According to LC-ωPBE-D3(BJ)/SMD//B3LYP-D4, the aqueous cleavage of the Sn-O bond of Sn(OH)3-OSi(OH)3 (a cluster model of a silicate of Sn) by H3PO4 (3 further explicit waters, etchant at 1 mol/L, a path on which the metal first binds the new group) (remark: this method missed its lab check; the change with temperature is unreliable; the vibrations don't confirm a saddle; the metal has fewer neighbors than in many solids, so may react far more easily than its film; the metal may hold too few waters; ωB97M-V's barriers on metals are below measured ones; forms with a further bridge, which can be much lower, were left out) has a common logarithm of the transition-state theory (TST) rate per bond per second in 1 molar etchant at 80 °C of 5.0 and a common logarithm of the transition-state theory (TST) rate per bond per second in 1 molar etchant at 160 °C of 6.6.